Calculated properties

TiVGe2 [Pmmm] was studied in PBEsol, where its electronic DOS in a window of about ±0.2 eV centered on the Fermi energy equals 0.715 states/eV per atom.